amorphous gallium-zinc oxide (2:1 Ga:Zn), Ga atom (bonded to 4 O; 3.44 Å from the defect) at an O vacancy with one H 3.4 Å away (charge +1; as H on metal; the missing O was bonded to 2 Ga and 1 Zn; the metals nearest to the vacant site are Ga at 1.7 Å, Ga at 2.0 Å, Zn at 2.1 Å, Ga at 3.3 Å and Zn at 3.4 Å)
functional: DFT-r2SCAN
remark: not checked against measurements; a learned potential made the glass; without the cell's charged background, about 0.2 eV higher per unit of positive charge; with the core hole its sign may differ
initial-state chemical shift of the Ga 1s binding energy from its mean in the defect-free film: -0.03 eV
Ga 1s binding energy shift without final-state effects, relative to the same atom in the absence of the defect: -0.18 eV

amorphous gallium-zinc oxide (1:1 Ga:Zn), Ga atom (bonded to 4 O; 3.97 Å from the defect) at an O vacancy holding one H (charge +1; as H on metal; the missing O was bonded to 2 Ga and 1 Zn; nearest metals Zn at 1.9 Å, Ga at 2.0 Å, Ga at 3.1 Å, Zn at 3.3 Å and Zn at 3.5 Å)
functional: DFT-r2SCAN
remark: not checked against measurements; a learned potential made the glass; without the cell's charged background, about 0.2 eV higher per unit of positive charge; with the core hole its sign may differ
initial-state chemical shift of the Ga 1s binding energy from its mean in the defect-free film: -0.36 eV
Ga 1s binding energy shift without final-state effects, relative to the same atom in the absence of the defect: 0.14 eV

amorphous indium-gallium oxide (1:2 In:Ga), Ga atom (bonded to 5 O; to 4 O without the defect; 2.56 Å from the defect) at interstitial H (charge -1; as a hydroxyl; nearest metals Ga at 2.5 Å, Ga at 2.6 Å, In at 2.6 Å, Ga at 2.8 Å and In at 2.8 Å)
functional: DFT-r2SCAN
remark: not checked against measurements; a learned potential made the glass; metals trap two of the electrons, and in HSE06 such forms are almost never as stable as charge +1; includes a lasting rearrangement of the glass; without the cell's charged background, about 0.2 eV higher per unit of positive charge; with the core hole its sign may differ
initial-state chemical shift of the Ga 1s binding energy from its mean in the defect-free film: 0.32 eV
Ga 1s binding energy shift without final-state effects, relative to the same atom in the absence of the defect: 0.14 eV

a-In–Ga–Zn–O with cation ratio In:Ga:Zn = 1:4:1, Ga atom (bonded to 4 O; 3.32 Å from the defect) at an O vacancy (charge 0; the missing O was bonded to 1 In, 1 Ga and 1 Zn; nearest metals Ga at 1.5 Å, In at 1.6 Å, Zn at 2.2 Å, Ga at 3.3 Å and Ga at 3.6 Å)
functional: DFT-r2SCAN
remark: not checked against measurements; a learned potential made the glass; with the core hole its sign may differ
initial-state chemical shift of the Ga 1s binding energy from its mean in the defect-free film: -0.18 eV
Ga 1s binding energy shift without final-state effects, relative to the same atom in the absence of the defect: 0.08 eV

amorphous In-Ga-Zn oxide (In:Ga:Zn = 2:3:1), Ga atom (bonded to 5 O; 3.84 Å from the defect) at an O vacancy holding one H (charge -1; as H on metal; the missing O was bonded to 1 In, 1 Ga and 1 Zn; nearest metals In at 1.8 Å, Zn at 2.1 Å, Ga at 2.3 Å, In at 3.2 Å and In at 3.3 Å)
functional: DFT-r2SCAN
remark: not checked against measurements; a learned potential made the glass; it may ionize in a larger cell; metals trap two of the electrons, and in HSE06 such forms are almost never as stable as charge +1; includes a lasting rearrangement of the glass; without the cell's charged background, about 0.2 eV higher per unit of positive charge; with the core hole its sign may differ
initial-state chemical shift of the Ga 1s binding energy from its mean in the defect-free film: 0.25 eV
Ga 1s binding energy shift without final-state effects, relative to the same atom in the absence of the defect: -0.16 eV

amorphous indium-gallium oxide (1:5 In:Ga), Ga atom (bonded to 5 O; 2.62 Å from the defect) at interstitial H (charge +1; as a hydroxyl; nearest metals Ga at 2.4 Å, Ga at 2.5 Å, Ga at 2.6 Å, Ga at 3.0 Å and Ga at 3.4 Å)
functional: DFT-r2SCAN
remark: not checked against measurements; a learned potential made the glass; without the cell's charged background, about 0.2 eV higher per unit of positive charge; with the core hole its sign may differ
initial-state chemical shift of the Ga 1s binding energy from its mean in the defect-free film: -0.04 eV
Ga 1s binding energy shift without final-state effects, relative to the same atom in the absence of the defect: 0.21 eV

amorphous gallium-zinc oxide (5:1 Ga:Zn), Ga atom (bonded to 4 O; 3.28 Å from the defect) at an O vacancy (charge 0; the missing O was bonded to 3 Ga; nearest metals Ga at 1.6 Å, Ga at 1.7 Å, Ga at 2.3 Å, Ga at 3.2 Å and Ga at 3.3 Å)
functional: DFT-r2SCAN
remark: not checked against measurements; a learned potential made the glass; includes a lasting rearrangement of the glass; with the core hole its sign may differ
initial-state chemical shift of the Ga 1s binding energy from its mean in the defect-free film: -0.23 eV
Ga 1s binding energy shift without final-state effects, relative to the same atom in the absence of the defect: -0.29 eV